Calculated properties

K₃O₈Ta [No. 121] by r²SCAN => high-frequency dielectric constant 2.60, frequency of the lowest Γ-point optical mode 43 cm⁻¹, highest Γ-point phonon frequency including LO–TO splitting 901 cm⁻¹
RbHgGeF7 [Cmcm] by r²SCAN => high-frequency dielectric constant 2.11, frequency of the lowest Γ-point optical mode -15 cm⁻¹, highest Γ-point phonon frequency including LO–TO splitting 712 cm⁻¹
Ba₂S₆TiZr [No. 14] by r²SCAN => high-frequency dielectric constant 11.34
Ba₃CdNb₂O₉ [No. 164] by r²SCAN => high-frequency dielectric constant 4.62, frequency of the lowest Γ-point optical mode 69 cm⁻¹, highest Γ-point phonon frequency including LO–TO splitting 817 cm⁻¹, mean wavenumber of the polar vibrational modes 97 cm⁻¹